Computed values

CdInAlO4 in P4122 by DFT-HSE06 -> calculated least direct gap 3.22 eV, calculated band gap with spin-orbit coupling 3.21 eV
Mg2Ni2Ta2O9 in P-3c1 by DFT-HSE06 -> calculated least direct gap 5.04 eV, density 6.97 g/cm³, energy above competing phases 9 meV/atom
pyrochlore Y2Pt2O7 by DFT-HSE06 -> calculated least direct gap 3.61 eV
Cd5(SH)S4Cl in Pmn21 by HSE06+D3 -> calculated least direct gap 2.29 eV, calculated band gap with spin-orbit coupling 2.28 eV, energy above competing phases 12 meV/atom
Mg2P3Br in C2/c by DFT-HSE06 -> calculated least direct gap 2.53 eV, calculated band gap with spin-orbit coupling 2.45 eV
CoGaS3 in P321 by r2SCAN+rVV10 -> calculated least direct gap 0.69 eV
Ge2NbOF7 in Pc by DFT-HSE06 -> calculated least direct gap 4.65 eV, calculated band gap with spin-orbit coupling 4.60 eV
Cs9Ag3Sb2I6 in R-3m by DFT-HSE06 -> calculated least direct gap 2.47 eV, calculated band gap with spin-orbit coupling 1.96 eV
CsTaMoSe2S2 in Pmm2 by DFT-HSE06 -> calculated least direct gap 1.82 eV, calculated band gap with spin-orbit coupling 1.67 eV
SrMg2N2 in P-3m1 by DFT-HSE06 -> calculated least direct gap 2.95 eV, calculated band gap with spin-orbit coupling 2.94 eV, density 3.83 g/cm³, energy above competing phases -22 meV/atom
La8Mo8O35 in P-1 by r2SCAN+U -> calculated least direct gap 1.36 eV
LiMgCd3InO6 in C2 by DFT-HSE06 -> calculated least direct gap 2.53 eV, calculated band gap with spin-orbit coupling 2.30 eV
LuB3C3 in P-62m by DFT-HSE06 -> calculated least direct gap 1.64 eV, calculated band gap with spin-orbit coupling 1.05 eV
MnTi2O6 in Pbcn by DFT-HSE06 -> calculated least direct gap 3.10 eV
Bi2Ti2O7 in Ima2 by DFT-r2SCAN -> calculated least direct gap 3.02 eV; vs measured: Bi2Ti2O7 (Fd-3m): band gap 3.0 eV
AlSi4C4N in R3m by DFT-HSE06 -> calculated least direct gap 4.20 eV